Computed values

[HSE06+D3(BJ)] H-decorated V_S near the interface between amorphous HfO2 and monolayer WS2, 1.5 Å from interface 1 in monolayer WS2 (remark: one site in one model; this method missed its lab check): isotropic hyperfine coupling constant A_iso of the 183W nucleus with the most spin density, charge state -2 = -26.9 MHz
[HSE06] W on Ga's site with added H near the interface of amorphous SiO2 on β-Ga2O3(-201), site 2.6 Å deep in the β-Ga2O3 layer from interface 1 (remark: one site in one model; this method missed its lab check): isotropic hyperfine coupling constant A_iso of the 183W nucleus with the most spin density, charge state 0 = -50.6 MHz